Calculated properties

When SrCaPbSnO6 [Cm] is calculated with DFT-PBE (remark: doubtful: the cell and its end members may not have kept one structure), the energy of mixing from Sr2PbSnO6 and Ca2PbSnO6 in the C2/m structure is 3.688 meV/atom. We ran DFT (LDA) on a sheet of Mo2NbReS8 (remark: doubtful: it includes the strain energy of another functional's geometry) and found that its energy of mixing from MoReS4 and MoNbS4 as such sheets is -131.2 meV/atom. When a (001) slab of PtNi3 [C2/c] (3.7 Å film) is calculated with DFT-PBE, the mean distance to the nearest neighbour is 2.438 Å, the distance between the film's outermost nuclei is 1.868 Å and the shortest distance between two atoms is 2.399 Å. In experiments on MgV2O6 (C2/m), the formation enthalpy is -2200.5 kJ/mol (298 K). We ran DFT-PBEsol on MgV2O6 [Amm2] and found that its formation energy is -2.5 eV per atom. When the Sn(Sb) defect in pyrargyrite (Ag3SbS3) (1 in 6) is calculated with HSE06+D3(BJ) (remark: doubtful), the net spin moment of the cell is 0.999 μB. We ran DFT-PBEsol on the O(i)⁰ defect in GeSi4C [P3m1] (24-atom cell) and found that its density of states within about 0.4 eV of the Fermi level is 0.109 states/eV per atom. When the (0001) surface of beta-Ge3N4 [P63/m] (4.6 Å film) is calculated with DFT-PBE, the ionization energy is 6.1 eV. When the V(Rb)⁰ defect (site 2 of 8) in Rb [P1] (24-atom cell, from the pure elements) is calculated with DFT-PBE, the formation energy is 0.2 eV. When a (010) slab of Ta2Mo3 [Fmmm] (6.9 Å film) is calculated with EAM (force field), the surface energy is 2.1 J/m². We ran DFT-PBE on the P(S) defect in a sheet of WSSe (1 in 12) (remark: doubtful: it includes the strain energy of another functional's geometry) and found that its substitution energy is 1.9 eV. We ran DFT-PBEsol on GaAlSbP [Cm] and found that its electron effective mass is 0.10 electron masses. We ran HSE06@PBE on a sheet of InGa3Se4 [P21/m] (2 layers) and found that its calculated band gap is 2.1 eV. When the In(Bi)⁰ defect in BiInO3 [R32] (30-atom cell, from the pure elements) is calculated with DFT-PBEsol, the formation energy is -1.1 eV. As measured, AlSb (F-43m) has a smallest direct gap of 2.15 eV. We ran PBE+D4 on AlSb [F-43m] and found that its calculated smallest direct gap is 1.530 eV. We ran DFT-PBEsol on Hf3VN4 [C2/m] and found that its volume is 11 Å³ per atom. When a sheet of δ-GaSe [P63mc] (2 layers) is calculated with r2SCAN+D3(BJ), the hole mass (harmonic mean over directions) is 2.902 m_e. When CaCoNiAs2 [I-4m2] is calculated with MACE-MPA-0 (machine-learned potential), the lowest optical phonon at the zone centre (negative if imaginary) is 56.89 cm⁻¹. We ran DFT-PBEsol on W2MoSi6 [C222] and found that its lattice constant a is 4.572 Å, its lattice constant b is 7.927 Å, its lattice constant c is 6.588 Å, its density is 8.793 g/cm³, its mean distance to the nearest neighbour is 2.553 Å and its shortest distance between two atoms is 2.547 Å. When a (10-10) slab of BaTaS3 [P63/mmc] (6.0 Å film) is calculated with DFT-PBE, the surface energy is 0.2 J/m². When D019 Zr3Al is calculated with optB86b-vdW, the density of states within about 0.2 eV of the Fermi level is 0.843 states/eV per atom. When CoNiSi4 [R-3m] is calculated with DFT-PBE, the density of states within about 0.4 eV of the Fermi level is 0.186 states/eV per atom. We ran DFT-PBE on a (110) slab of tetragonal SiS2 (10.0 Å film) and found that its mean distance to the nearest neighbour is 2.095 Å, its distance between the film's outermost nuclei is 9.827 Å and its shortest distance between two atoms is 1.951 Å. When the (100) surface of WMo5 [C2/m] (15.4 Å film) is calculated with DFT-PBEsol, the calculated band gap is 0.0 eV. We ran SevenNet-0+D3(BJ) (machine-learned potential) on Na2CeYSe4 [C2/m] (remark: without LO-TO splitting) and found that its highest zone-center phonon is 184 cm⁻¹.